First-principles data

trigonal MgZn$_{3}$O$_{4}$ (space group P3m1) (biaxial ε$_{∥}$ = -1.2%, (11$\bar{2}$0) plane) was studied in DFT (PBEsol), where its lowest zone-center optical phonon frequency (negative if imaginary) equals 69.73 cm-1.
Within MACE-MPA-0 (machine-learned potential), rhombohedral CdSiN$_{2}$ (space group R3m) (8 GPa) is found to have a lowest zone-center optical phonon frequency (negative if imaginary) of 106.4 cm-1.
rhombohedral Zn$_{4}$SSe$_{3}$ (space group R3m) was studied in MACE-MPA-0+D3(BJ) (machine-learned potential), where its lowest zone-center optical phonon frequency (negative if imaginary) equals 42.12 cm-1.
alpha-BeO (biaxial ε$_{∥}$ = +2.4%, (10$\bar{1}$0) plane) was studied in DFT (PBEsol), where its lowest zone-center optical phonon frequency (negative if imaginary) equals 314.2 cm-1.
tetragonal ZnCdO$_{2}$ (space group P4/mmm) (biaxial ε$_{∥}$ = +3.6%, (100) plane) was studied in MACE-MPA-0 (machine-learned potential), where its lowest zone-center optical phonon frequency (negative if imaginary) equals -171.3 cm-1.
Within DFT (PBEsol), a two-dimensional (2D) nanosheet of HfS$_{2}$ is found to have a lowest zone-center optical phonon frequency (negative if imaginary) of 150.7 cm-1.
Within PBE+D3(BJ), tetragonal PdAs$_{2}$ (space group I4/mmm) (biaxial ε$_{∥}$ = +1.2%, (001) plane) is found to have a lowest zone-center optical phonon frequency (negative if imaginary) of 25.63 cm-1.
Within DFT (PBE), HfZr3O8 (space group Pmm2) (+3% biaxial strain in the (010) plane) is found to have a lowest zone-center optical phonon frequency (negative if imaginary) of -92.43 cm-1.
hexagonal ThZn$_{2}$ (space group P6/mmm) (+2.4% shear, axes [1$\bar{1}$00] and [11$\bar{2}$0]) was studied in PET-MAD-S 1.6 (machine-learned potential), where its lowest zone-center optical phonon frequency (negative if imaginary) equals 98.13 cm-1.
hexagonal Y$_{2}$CoMnO$_{6}$ (space group P$\bar{6}$m2) was studied in MACE-MPA-0 (machine-learned potential), where its lowest zone-center optical phonon frequency (negative if imaginary) equals 59.94 cm-1.
Within DFT (PBE), a two-dimensional (2D) nanosheet of VSSe (isotropic in-plane strain of -0.5%) is found to have a lowest zone-center optical phonon frequency (negative if imaginary) of 153.4 cm-1.
Within PET-MAD-S 1.6 (machine-learned potential), tetragonal HfTeF$_{2}$ (space group P4/mmm) (biaxial ε$_{∥}$ = -1%, (001) plane) is found to have a lowest zone-center optical phonon frequency (negative if imaginary) of 25.34 cm-1.